First-principles data

When the decomposition of surface-bound SiH4 to surface-bound SiH3 and H on Mo(110) with 6.2 coadsorbed Br atoms per nm² (simulation cell of 1.12 nm² in the surface plane) is calculated with harmonic transition-state theory on optB88-vdW//rev-vdW-DF2 (remark: the same calculation in rev-vdW-DF2 missed its lab check on clean surfaces' barriers; an adsorbed state may be short-lived; it may split as it lands), the base-10 logarithm of the forward reaction rate constant in s⁻¹ at 200 °C is 12.5, the base-10 logarithm of the forward reaction rate constant in s⁻¹ at 300 °C is 12.6 and the base-10 logarithm of the forward reaction rate constant in s⁻¹ at 400 °C is 12.7. We ran harmonic transition-state theory on r2SCAN+rVV10//rev-vdW-DF2 on the reaction CH3NHC* → CH3NC* + H* on Co(0001) (remark: the same calculation in rev-vdW-DF2 missed its lab check on barriers) and found that its base-10 logarithm of the forward reaction rate constant in s⁻¹ at 200 °C is 2.1, its base-10 logarithm of the forward reaction rate constant in s⁻¹ at 300 °C is 3.9, its base-10 logarithm of the forward reaction rate constant in s⁻¹ at 400 °C is 5.2 and its log10 of the reverse rate coefficient in s⁻¹ per surface site at 300 °C, for unit coverages of the reacting species is 1.9. When the H-transfer step from adsorbed CHCHCHCHCCHC to the Ir(111) surface, CHCHCHCHCCHC* → CCHCHCHCCHC* + H* is calculated with harmonic transition-state theory on optB88-vdW//rev-vdW-DF2 (remark: the same calculation in rev-vdW-DF2 missed its lab check on barriers), the base-10 logarithm of the forward reaction rate constant in s⁻¹ at 200 °C is 7.7, the base-10 logarithm of the forward reaction rate constant in s⁻¹ at 300 °C is 8.6, the base-10 logarithm of the forward reaction rate constant in s⁻¹ at 400 °C is 9.3 and the log10 of the reverse rate coefficient in s⁻¹ per surface site at 300 °C, for unit coverages of the reacting species is 6.8. When the reaction cyclo[C(CH2CH3)CH2CH2CHCH]* → EtCpH* + H* on Ru(10-15) (EtCpH: 1-ethylcyclopentadiene) is calculated with harmonic transition-state theory on RPBE//rev-vdW-DF2, the base-10 logarithm of the forward reaction rate constant in s⁻¹ at 200 °C is 12.2, the base-10 logarithm of the forward reaction rate constant in s⁻¹ at 300 °C is 12.3, the base-10 logarithm of the forward reaction rate constant in s⁻¹ at 400 °C is 12.5 and the log10 of the reverse rate coefficient in s⁻¹ per surface site at 300 °C, for unit coverages of the reacting species is 8.3. We ran harmonic transition-state theory on RPBE//rev-vdW-DF2 on Al(acac)I2* → Al(acac)I* + I* on the Al/Sc-terminated Al3Sc(111) surface (acac: acetylacetonate) and found that its base-10 logarithm of the forward reaction rate constant in s⁻¹ at 200 °C is 11.0, its base-10 logarithm of the forward reaction rate constant in s⁻¹ at 300 °C is 11.3, its base-10 logarithm of the forward reaction rate constant in s⁻¹ at 400 °C is 11.5, its log10 of the reverse rate coefficient in s⁻¹ per surface site at 300 °C, for unit coverages of the reacting species is 9.9 and its log10 of the reaction probability per gas-surface collision at 300 °C is -7.8. We ran harmonic transition-state theory on rev-vdW-DF2 on the surface reaction CH3O_ads → HCHO_ads + H_ads on RhAl(110), Al/Rh termination (remark: this method missed its lab check on barriers) and found that its base-10 logarithm of the forward reaction rate constant in s⁻¹ at 200 °C is 3.2, its base-10 logarithm of the forward reaction rate constant in s⁻¹ at 300 °C is 4.8, its base-10 logarithm of the forward reaction rate constant in s⁻¹ at 400 °C is 6.0 and its log10 of the reverse rate coefficient in s⁻¹ per surface site at 300 °C, for unit coverages of the reacting species is 7.3. We ran harmonic transition-state theory on optB88-vdW//rev-vdW-DF2 on splitting of chemisorbed SiH2I2 into adsorbed SiH2I and an iodine adatom on Si-terminated CoSi2(111) (remark: the same calculation in rev-vdW-DF2 missed its lab check on barriers) and found that its base-10 logarithm of the forward reaction rate constant in s⁻¹ at 200 °C is 7.8, its base-10 logarithm of the forward reaction rate constant in s⁻¹ at 300 °C is 8.6, its base-10 logarithm of the forward reaction rate constant in s⁻¹ at 400 °C is 9.2, its log10 of the reverse rate coefficient in s⁻¹ per surface site at 300 °C, for unit coverages of the reacting species is -1.4 and its log10 of the reaction probability per gas-surface collision at 300 °C is -3.1. We ran harmonic transition-state theory on r2SCAN+rVV10//rev-vdW-DF2 on the reaction Ni(iPr-amd)2* → Ni(CH3CH(CH2)NC(CH3)NCH(CH3)CH3)(iPr-amd)* + H* on Al/Ni-terminated NiAl(110) precovered with 7.3 CH3 per nm² (1.64 nm² cell, iPr-amd: N,N'-diisopropylacetamidinate) (remark: the same calculation in rev-vdW-DF2 missed its lab check on clean surfaces' barriers; may be too fast, as any rise to the separated fragments isn't counted) and found that its base-10 logarithm of the forward reaction rate constant in s⁻¹ at 200 °C is -5.4, its base-10 logarithm of the forward reaction rate constant in s⁻¹ at 300 °C is -2.3, its base-10 logarithm of the forward reaction rate constant in s⁻¹ at 400 °C is -0.1 and its log10 γ (reaction probability per gas-phase collision with the surface, no blocking by the layer, 300 °C) is -11.2.